Simulation summary

BLYP+D3 gives orthorhombic Cd2STe (100) (#31) (film thickness 10.9 Å) (remark: doubtful: it includes the strain energy of another functional's geometry) a surface energy γ of 0.5 J/m². MEAM (force field) predicts that monoclinic Ni6Mn5Fe (#12) has a polycrystalline transverse sound velocity of 2.711 km s⁻¹ and a Debye temperature from elastic constants of 399.6 K. PBEsol predicts that tetragonal U4N4ICl3 (#107) (remark: doubtful: the cell and its end members may not have kept one structure) has an E_mix (ref. UNCl and UNI, both P4/nmm) of 12.01 meV/atom. MACE-MPA-0 (machine-learned potential) predicts that VMoSn3Te10 (Cm) has a Voigt–Reuss–Hill shear modulus of 10.08 GPa, a VRH Young's modulus of 27.28 GPa, a maximum zone-centre vibrational frequency of the computational cell of 163.9 cm^-1, a Poisson's ratio (Voigt–Reuss–Hill average) of 0.353, a longitudinal sound speed in the polycrystalline material of 2.602 km s⁻¹ and a polycrystalline transverse sound velocity of 1.240 km s⁻¹. MS1 predicts that orthorhombic HfZrAu10Ag4 (#65) (remark: doubtful: it includes the strain energy of another functional's geometry) has an E_mix (ref. ZrAu5Ag2 and HfAu5Ag2, both I4/mmm) of 0.248 meV/atom. r2SCAN predicts that tetragonal Mn2CoZn (#99) (remark: doubtful: it includes the strain energy of another functional's geometry) has a ΔHf of 0.1 eV/atom. PET-OMat-S (machine-learned potential) gives rhombohedral YNi2Cu (#166) a B0 of 96 GPa. rVV10 predicts that monoclinic InS2 (#12) has a Voigt–Reuss–Hill shear modulus of 16.60 GPa, a VRH Young's modulus of 43.47 GPa and a Poisson's ratio (Voigt–Reuss–Hill average) of 0.309. HISS predicts that tetragonal Sr2Pt3AgSn4 (#115) has a near-Fermi-level density of states (DOS, window half-width ≈ 0.4 eV) of 0.349 states/eV per atom. PBEsol predicts that orthorhombic Mn2PtPd (110) (#47) (film thickness 6.6 Å) (remark: not the ground state) has a vacuum work function of 4.7 eV. r2SCAN predicts that monoclinic Sr4YPt4 (#12) has a near-Fermi-level density of states (DOS, window half-width ≈ 0.4 eV) of 0.416 states/eV per atom. HSE06 predicts that Sr substituting for Rb in Rb4KF5 (I4/m) (1 in 12) has a calculated maximum gap around the Fermi energy of 7.226 eV and a calculated highest occupied to lowest unoccupied eigenvalue gap of 0.000 eV. r2SCAN gives an Y-for-Hf substitution (site 2 of 2) in hexagonal Hf2Pt3Ni3 (#194) (substituted fraction x = 1/12) a unit-cell parameter a of 5.527 angstrom, a c of 8.866 angstrom, an average distance from the dopant site to its 12 nearest neighbors of 2.802 angstrom and a relative change in mean atomic volume of 0.654 %. revPBE0 gives a neutral Th interstitial in ThS2 (Fm-3m) (48-atom cell) (remark: doubtful) a calculated maximum gap around the Fermi energy of 1.999 eV. optPBE-vdW gives a neutral Cu-on-Zr antisite in ZrCu4Zn (F-43m) (24-atom cell, from the pure elements) a ΔEf of 1.5 eV. HSEsol gives a Mn-for-Pt substitution in B20 PtAl (dopant: Mn, 6.25%) a near-Fermi-level density of states (DOS, window half-width ≈ 0.4 eV) of 0.113 states/eV per atom, a spin polarization near the Fermi level of -23.70 %, a net μ_spin per cell of 4.556 Bohr magnetons and a highest spin magnetic moment among all atomic sites of 4.234 Bohr magnetons. HSE06 predicts that the neutral vanadium self-interstitial in trigonal Ta4V2C3 (#156) (36 atoms per supercell) has a near-Fermi-level density of states (DOS, window half-width ≈ 0.4 eV) of 0.287 states/eV per atom. r²SCAN+SOC predicts that a S-for-B substitution (10-fold site) in orthorhombic Mo5B3 (#69) (substituted fraction x = 1/12) has a substitution energy E_sub of 0.9 eV. PBEsol predicts that a neutral S-on-Se antisite in Zn4S2SeTe (I-4) (32-atom cell, from the pure elements) has a ΔEf of -0.2 eV. HSE06 predicts that monoclinic LaAlO3 (#15) (remark: doubtful: it includes the strain energy of another functional's geometry) has a ΔHf of -3.4 eV/atom. Experiment gives La2Al2O6 (R-3c) a formation enthalpy of -3588 kJ/mol (298 K). N12 gives tetragonal Ti2Pd2GaSb (#122) an atomic volume of 18 Å³/atom. MACE-MPA-0 (machine-learned potential) predicts that trigonal BeCdHgS3 (11-20) (#156) (film thickness 3.9 Å) has a surface energy γ of 0.1 J/m². HSE06 predicts that hexagonal SrAgBi (11-20) (#186) (film thickness 7.3 Å) has an EA of 3.6 eV. PBEsol predicts that a Re-for-Si substitution in Zn2SiO4 phase II (substituted fraction x = 1/4) (remark: doubtful: the moment doesn't fit the electron count, so bands are partly filled on this k-mesh) has a net μ_spin per cell of 1.518 Bohr magnetons and a highest spin magnetic moment among all atomic sites of 0.690 Bohr magnetons. HSEsol predicts that tetragonal Sn3Ge2Si (100) (#119) (H-passivated thin film, t = 4.3 Å) has an ionisation energy of 5.3 eV. r2SCAN gives a S-for-Se substitution (next to 2 Sn and 1 V) in a sheet of VSnSe4 (dopant: S, 12.5%) a unit-cell parameter a of 3.605 angstrom, a unit cell dimension b of 12.66 angstrom, a thickness excluding van der Waals radii of 3.266 angstrom, an average distance from the dopant site to its 3 nearest neighbors of 2.522 angstrom and a relative variation of the area per atom of -1.157 %. HSE06 predicts that B substituting for Ge in ZnAl2GeN4 (I-42m) (1 in 5) has a calculated maximum gap around the Fermi energy of 3.717 eV, a calculated highest occupied to lowest unoccupied eigenvalue gap of 0.000 eV, a net μ_spin per cell of 1 Bohr magnetons and a highest spin magnetic moment among all atomic sites of 0.135 Bohr magnetons. PET-MAD-S 1.6+D3(BJ) (machine-learned potential) predicts that monoclinic Cd2Si2PAs3 (#5) has a Voigt–Reuss–Hill shear modulus of 35.25 GPa, a VRH Young's modulus of 90.65 GPa, a Poisson's ratio (Voigt–Reuss–Hill average) of 0.286, a longitudinal sound speed in the polycrystalline material of 4.909 km s⁻¹, a polycrystalline transverse sound velocity of 2.689 km s⁻¹ and a Debye temperature from elastic constants of 314.6 K. r2SCAN predicts that rhombohedral Y8Ge3PS4 (#166) has a unit-cell parameter a of 8.080 angstrom and a c of 19.75 angstrom. r2SCAN predicts that cubic VMnFeGa (110) (#216) (film thickness 4.0 Å) (remark: doubtful) has a mean distance to the closest neighbouring atom of 2.444 angstrom, a film thickness (nucleus to nucleus) of 2.300 angstrom and a minimum nearest-neighbour distance of 2.403 angstrom. PBEsol gives Ru substituting for Fe in V2MoFe (Fm-3m) (1 in 8) a near-Fermi-level density of states (DOS, window half-width ≈ 0.4 eV) of 0.772 states/eV per atom. r2SCAN predicts that a Sb-for-Zn substitution in cubic Hg3ZnS4 (#215) (substituted fraction x = 1/4) has a unit-cell parameter a of 5.861 angstrom, an average distance from the dopant site to its 4 nearest neighbors of 2.663 angstrom and a relative change in mean atomic volume of 3.888 %.